DFT results

* CsCrVCl6 (P312, trigonal), neutral Li_{i} center, 27-atom simulation cell: SCAN+rVV10 total spin magnetic moment of the cell 19 μ_B, highest spin magnetic moment among all atomic sites 3.299 μ_B